Calculations on a neutral vacant Se site (site 1 of 4) in TaHf3Se8 [#164] (supercell size: 36 atoms) with r2SCAN+D3(BJ) yield an electronic DOS in a window of about ±0.4 eV centered on the Fermi energy of 0.377 states/eV per atom.
With PET-MAD-S 1.6 (machine-learned potential), we obtain for WPt4 [I4/m] a formation energy of -0.28 eV per atom.
With PET-OMAD-S (machine-learned potential), we obtain for the AlTaY (100) surface [#129] (6.1 Å thick layer) a surface energy γ of 1.62 J m⁻².
Calculations on Co-site Ir (next to 6 Ge and 3 Hf) in CoHfGe [#190] (sublattice concentration 1/12) with vdW-DF3-opt2 yield an electronic DOS in a window of about ±0.4 eV centered on the Fermi energy of 0.443 states/eV per atom.
With LDA, we obtain for the Cu4NiPt4 (001) surface [#139] (3.7 Å thick layer) a work function of 5.27 eV.
With HSE06, we obtain for the Mo2TaTi (010) surface [#63] (8.9 Å thick layer) a computed band gap of 0.00 eV.
With r2SCAN+D3(BJ)-ATM+SOC, we obtain for the (101) surface of Sr4SnP [P4/mmm] (8.7 Å film) (remark: doubtful: it includes the strain energy of another functional's geometry) a surface energy γ of 0.52 J m⁻².
Calculations on Cd-site Cu (site 2 of 2) in Cd2Ba2As3 [#12] (sublattice concentration 1/12) with r2SCAN (remark: doubtful: a label or description may not fit the structure that was computed) yield an average distance from the dopant site to its 4 nearest neighbors of 2.597 angstrom.
With r2SCAN+D3(BJ)-ATM+SOC, we obtain for ordered NbS0.5Se1.5 [#187] an electronic DOS in a window of about ±0.4 eV centered on the Fermi energy of 0.705 states/eV per atom.
With HSE06, we obtain for a neutral vacant S site (site 1 of 2) in AgS2 [#13] (supercell size: 24 atoms) a computed largest spacing between adjacent energy levels near the Fermi level of 1.301 eV and a computed E_LUMO − E_HOMO of 0.347 eV.
With LDA, we obtain for MgZr5In6 [P-1] an electronic DOS in a window of about ±0.4 eV centered on the Fermi energy of 0.624 states/eV per atom.
Calculations on Li-site Co in GaCaLiN2 [#14] (x_Co = 25%) with HSE06 yield a computed largest spacing between adjacent energy levels near the Fermi level of 1.834 eV, a computed E_LUMO − E_HOMO of 1.834 eV, a total spin magnetic moment of the cell of 2 μB and a largest on-site spin moment of 1.819 μB.
With TASK, we obtain for α-Mg2C3 a computed largest spacing between adjacent energy levels near the Fermi level of 2.597 eV and a computed E_LUMO − E_HOMO of 2.597 eV.
Calculations on the (100) surface of MgSc2Au2 [P4/mbm] (7.6 Å film) with r2SCAN yield a surface energy γ of 1.54 J m⁻².
With PBEsol, we obtain for the Ga2Zn2Pt2Sc (0001) surface [#166] (13.8 Å thick layer) a work function of 3.98 eV.
Calculations on Sc2HfRu3 [P4/mmm] with HSE06 (remark: doubtful: it includes the strain energy of another functional's geometry) yield a formation energy of -0.85 eV per atom.